First-principles data

At the PET-OMat-S (machine-learned potential) level, Au substituting for Ni in CuNiP (F-43m) (1 in 8) shows a substitution energy of 1.36 eV.

At the r2SCAN+D3(BJ) level, Se substituting for S (site 4 of 5) in Hf2TaS5Te (P3m1) (1 in 20) shows a substitution energy of 0.56 eV.

According to DFT (r2SCAN), As incorporated on the S sublattice (As_S) (site 4 of 4) in AgS2 (Cc) (1-in-24 replacement) has a substitution energy of 1.18 eV.

At the DFT (LDA) level, As incorporated on the N sublattice (As_N) (site 2 of 2) in CaSiN2 (Pna2_1) (1-in-16 replacement) (remark: doubtful: it includes the strain energy of another functional's geometry) shows a substitution energy of 3.64 eV.

At the hybrid DFT (HSE06) level, Bi substituting for Sb in Sr4SbTe3 (Pm-3m) (1 in 4) shows a substitution energy of 0.21 eV.

At the DFT (r2SCAN) level, Si incorporated on the B sublattice (Si_B) in In4GaBAs6 (P1) (1-in-4 replacement) (remark: doubtful) shows a substitution energy of -1.40 eV.

At the hybrid DFT (HSE06) level, Ga incorporated on the Si sublattice (Ga_Si) (next to 1 Si, 5 Ti and 3 Zr) in Zr2Ti3Si4 (P2_1/c) (1-in-16 replacement) shows a substitution energy of 1.05 eV.

According to DFT (LDA), Al incorporated on the Si sublattice (Al_Si) (site 2 of 4) in SnSi2 (P2/m) (1-in-16 replacement) (remark: doubtful: it includes the strain energy of another functional's geometry) has a substitution energy of -0.03 eV.

According to PET-OMAD-S (machine-learned potential), Y incorporated on the Ba sublattice (Y_Ba) in BaC2 (C2/c) (1-in-8 replacement) has a substitution energy of -1.15 eV.

According to MACE-MPA-0 (machine-learned potential), Mo incorporated on the Si sublattice (Mo_Si) (site 3 of 3) in moissanite-6H (SiC) (1-in-24 replacement) has a substitution energy of 3.32 eV.

According to r2SCAN+D3(BJ)-ATM, Ru incorporated on the Si sublattice (Ru_Si) in β-MoSi2 (1-in-18 replacement) has a substitution energy of 2.13 eV.

According to DFT (PBEsol), Fe incorporated on the Mn sublattice (Fe_Mn) in MnIn2S2Se2 (Cm) (1-in-4 replacement) has a substitution energy of 0.65 eV.